First-principles data

## transition state of the gas-phase ligand exchange NbH3Cp2 + SiH3N(CH3)2 → NbH2(N(CH3)2)Cp2 + SiH4, singlet reaction channel
ωB97X-D3(BJ) results
d(Si–H) of the forming bond: 1.53 angstrom
Mayer's bond order for the nascent silicon-hydrogen bond: 0.71

## amorphous WO3 with 4.1 OH per nm² (a model of tungsten's native oxide), reaction OH* + H2 → H* + H2O, 1.46 nm² cell
optB88-vdW//r2SCAN+rVV10 results
remark: not checked against measurements; one patch of a glass that a learned potential made
ΔE_rxn (separated reactants → separated products): 1.23 eV

## a-InGaO (In:Ga = 3:1), Ga atom (bonded to 4 O at 1.78 to 1.88 Å), melt-quench model no. 4, without defects
HSE06 on r2SCAN geometries results
remark: such values missed their lab check; a learned potential made the glass
⁷¹Ga quadrupole coupling C_Q (eQV_zz/h): 28.9 MHz

## (110) NiAl with 6.5 Cl nm⁻² on its terrace, etch step *AlCl + *Cl → AlCl2(g) (the Al is an adatom, and takes Cl from the terrace), 0.92 nm² supercell
r2SCAN+rVV10 results
transition-state Bader charge of the reacting Ni atom: -1.60 e
transition-state Bader charge of the reacting Cl atom: -0.79 e

## (101) surface of α-cristobalite SiO2 with a single-silanol density of 4.9 nm⁻², etch step (*O)3ZrF + HF(g) + H2O(g) → (*O)2ZrF2···*OH + H2O(g) (HF adding across the Zr-O back bond, with H2O as the proton's relay; Zr in place of the reacting Si atom), cell area 1.63 nm²
HSE06-D3(BJ)//r2SCAN+rVV10 with a CCSD(T) cluster correction results
remark: not checked against measurements; a better way to the gas may need less
energy required to desorb the volatile reaction product: 0.77 eV

## F on O's site in amorphous InGaZnO4 of low density (5.24 g/cm³), at an O site originally bonded to Ga at 1.84 Å, Ga at 1.84 Å, Zn at 2.04 Å
DFT (r2SCAN) results
remark: a learned potential made the glass; not checked against measurements; one site in one model
reaction energy E_r for occupying the vacant O site from ½F2 (charge state going from 0 to +1, electron chemical potential at the CBM, negative if downhill): -4.07 eV
reaction energy E_r for occupying the vacant O site from ½F2 (charge state going from +2 to +1, electron chemical potential at the CBM, negative if downhill): -4.75 eV

## cyclo[CH2CHCHCHCHCH]/CsCl-type RuSi(110) (Ru/Si termination)
RPBE//rev-vdW-DF2 results
remark: the same calculation in rev-vdW-DF2 missed its lab check
formation energy (reference species: CH4(g), H2(g)): 7.63 eV

## gas-phase dissociative ionization e⁻ + SiMe(OEt)2 → Si(OEt)2 + CH3⁺ + 2 e⁻
PBE0-D3(BJ)//ωB97X-D3(BJ) results
remark: not checked against measurements
minimum energy thermochemically required for the reaction at 0 K: 11.83 eV

## clean (010)-oriented NiSi surface (Pnma convention, b shorter than a and c), C atom (bonded to F, and to 2 Si and Ni of the surface) of intact adsorbed CF, areal coverage of 0.89 per square nanometer
RPBE ΔSCF on r2SCAN+rVV10 geometries results
remark: not checked against measurements; the thin slab distorts; the surface is metastable, as it has a lower form; a bond of the surface opens
XPS chemical shift of C 1s vs. C bonded to 4 H in CH4(g) (adsorbate-free surface work function added): -2.00 eV

## an antiparallel bilayer of PtS2 sliding from AbC AcB to AbC BaC stacking, at -4% biaxial strain, sites lettered from the bottom, anions in capitals
r2SCAN+rVV10 results
remark: not checked against measurements
energy per unit length of a shear soliton (FK model): 0.774 eV/nm
tensile domain wall energy (Frenkel-Kontorova model): 1.355 eV/nm
Frenkel–Kontorova soliton width for a tensile wall: 6.17 nm

## Si (space group Fd-3m, cubic), (111) cleavage through a layer of substitutional Sn on Si sites, 1.95 Sn atoms/nm² (1 per 4 primitive surface cells), charge-neutral supercell, cleaved between atomic layers 2.36 Å apart, Sn on the relaxed cleavage surface
DFT (r2SCAN) results
remark: may depend on the slab's thickness; may be a surface state
ionization energy from the highest occupied level of the Sn-containing surface: 4.76 eV

## pristine (100) facet of Cu, ordered monolayer of the thiol C8H18S (R-SH → RS* + ½ H2, R = octyl), coverage 4.51 molecules nm⁻², 2 per surface cell
BEEF-vdW on rev-vdW-DF2 geometries results
remark: not checked against measurements
work function of the unfunctionalized surface: 4.73 eV